## LaZrNi2Ge2 (P-3m1)
optPBE-vdW results
ΔE_f: -0.8 eV/atom

## Ga4Al3P4As3 (R3m)
r²SCAN results
ΔE_f: -0.6 eV/atom

## Rh2Pd3 (I4/mmm)
r²SCAN results
ΔE_f: 0.1 eV/atom

## Mg2Zr3In3 (C222)
HSE06 results
ΔE_f: -0.1 eV/atom

## CuGe4S2Se3 (R3m)
HSE06 results
ΔE_f: -0.1 eV/atom

## Na2InSbIBr5 (P1)
PET-MAD-S 1.6 (machine-learned potential) results
ΔE_f: -1.2 eV/atom

## Al4P2BiSb (P-4m2)
r²SCAN results
ΔE_f: -0.3 eV/atom

## K2PbSb2 (Ibam)
optB86b-vdW results
remark: doubtful: it includes the strain energy of another functional's geometry
ΔE_f: -0.2 eV/atom

## CdHg5Te6 (P31m)
SevenNet-l3i5 (machine-learned potential) results
ΔE_f: -0.2 eV/atom

## Ag3Cu2 (C2/m)
r²SCAN+SOC results
ΔE_f: 0.1 eV/atom

## LaHf2Ga2 (I4/mmm)
r²SCAN+rVV10 results
ΔE_f: -0.4 eV/atom

## Na2AcYTe4 (P2/m)
HSE06 results
remark: doubtful: it includes the strain energy of another functional's geometry
ΔE_f: -1.6 eV/atom

## LaV2Si2C (P4/mmm)
PBEsol results
ΔE_f: -0.7 eV/atom

## AlNbO4 (F-43m)
r²SCAN results
ΔE_f: -3.0 eV/atom

## In4LaCd (P4/mmm)
SCAN results
remark: doubtful: it includes the strain energy of another functional's geometry
ΔE_f: -0.3 eV/atom

## CuPt-ordered InGaP2 (R3m)
LDA results
ΔE_f: -0.3 eV/atom

## K2TiF6 (Fm-3m)
LDA results
ΔE_f: -3.4 eV/atom

## PbCd2Te3 (Cc)
LDA results
remark: doubtful: it includes the strain energy of another functional's geometry
ΔE_f: -0.2 eV/atom

## Mn2N (Pnnm)
BLYP results
remark: doubtful: it includes the strain energy of another functional's geometry
ΔE_f: -0.2 eV/atom

## LaYPtCu (Amm2)
r²SCAN results
ΔE_f: -0.8 eV/atom

## SrCaIn4O8 (F-43m)
r²SCAN+D3(BJ)-ATM results
ΔE_f: -2.2 eV/atom

## YScIn2N4 (Pmm2)
PET-OMat-S+D3(BJ) (machine-learned potential) results
ΔE_f: -0.9 eV/atom

## TlAl3P4 (P3m1)
LDA results
ΔE_f: -0.4 eV/atom

## K2Li2TeSe (Pmc21)
WC results
remark: doubtful: it includes the strain energy of another functional's geometry
ΔE_f: -1.1 eV/atom

## TaNb2B6 (R-3m)
PET-OMAD-S (machine-learned potential) results
ΔE_f: -0.8 eV/atom

## SnPt2SSe5 (P3m1)
rVV10 results
ΔE_f: -0.3 eV/atom

## YScO3 (P63/mmc)
r²SCAN+D3(BJ) results
ΔE_f: -3.9 eV/atom

## ZnP2Te (R3m)
r²SCAN+rVV10 results
remark: doubtful: it includes the strain energy of another functional's geometry
ΔE_f: 0.0 eV/atom

## MoSn2 (I4/mcm)
r²SCAN+SOC results
ΔE_f: 0.1 eV/atom

## ZrSn3S5Se3 (R3m)
r²SCAN results
ΔE_f: -0.7 eV/atom

## V2AuC (R-3m)
PET-OMat-S (machine-learned potential) results
ΔE_f: -0.4 eV/atom

## Ba2MgO3 (Immm)
PBEsol+D3(BJ) results
ΔE_f: -2.7 eV/atom